{"compound": "H-decorated O vacancy near the interface of amorphous HfO2 on amorphous SiO2 (interface model 2)", "system": "0.3 Å from interface 1 on the amorphous HfO2 side", "method": "r²SCAN", "remark": "one site in one model; not checked against measurements", "detachment energy of hydrogen as a free atom, with the charge state staying at +1 [eV]": 4.02, "detachment energy of hydrogen as a free atom, with the charge state staying at 0 [eV]": 1.92, "H binding energy with E_F at the conduction band edge of a-HfO2 (free-atom reference, positive = bound) [eV]": 3.22}
{"compound": "F on N's site with added H near the interface of Si3N4 on the polar faces of GaN", "system": "1.2 Å into the GaN from interface 1, the Ga face, (0001), of GaN against Si3N4", "method": "HSE", "remark": "one site in one model; includes a wider rearrangement of the stack; its rebonding leaves an atom further out short of a bond; not checked against measurements", "detachment energy of hydrogen as a free atom, with the charge state staying at 0 [eV]": 0.72}
{"compound": "H-decorated O vacancy near the interface of amorphous SiO2 on amorphous InGaZnO4 (interface model 2)", "system": "1.2 Å from interface 1 on the amorphous InGaZnO4 side", "method": "r²SCAN", "remark": "one site in one model; the defect moves or rebonds away from this site; a lower state of another sort isn't counted; an unsure charge correction; a lower structure may be missing; the passivant doesn't stay bonded at the defect; its depth differs with its charge; not checked against measurements", "energy gain on capture of a free H atom (positive if bound), Fermi level at the a-InGaZnO4 valence band maximum [eV]": 4.33, "energy required to remove the H atom to a free atom, with the Fermi level at midgap of amorphous InGaZnO4 [eV]": 3.58, "H binding energy with E_F at the conduction band edge of a-InGaZnO4 (free-atom reference, positive = bound) [eV]": 2.82}
{"compound": "an N vacancy with added H near the interface of Al2SiO5 on GaN(0001)", "system": "0.8 Å into the GaN from interface 2, the N face, (000-1), of GaN against Al2SiO5", "method": "HSE", "remark": "one site in one model; includes a wider rearrangement of the stack; the passivant doesn't stay bonded at the defect; its depth differs with its charge; not checked against measurements", "detachment energy of hydrogen as a free atom, with the charge state staying at +2 [eV]": 3.73, "binding energy with respect to free atomic hydrogen (positive if favorable) for a Fermi level at the GaN valence band edge [eV]": 4.12, "E_bind(H) (isolated-atom reference, exothermic positive, E_F at midgap of GaN) [eV]": 2.83}
{"compound": "C dangling bond (backed by three Si, a C adatom over a second-layer C) with added H near the interface of nitrided SiO2 on the polar faces of 4H-SiC", "system": "nitrided a-SiO2 on 4H-SiC(0001), Si face, interface 1, 0.4 Å into the SiO2", "method": "HSE", "remark": "one site in one model; a lower structure may be missing; the defect moves or rebonds away from this site; this method missed its lab check", "detachment energy of hydrogen as a free atom, with the charge state staying at +1 [eV]": 2.30}
{"compound": "near-interface N_Si–H complex in SiO2/Si(001) model 3", "system": "7.3 Å from interface 1 on the Si side", "method": "HSE", "remark": "one site in one model; not checked against measurements", "detachment energy of hydrogen as a free atom, with the charge state staying at +1 [eV]": 2.27}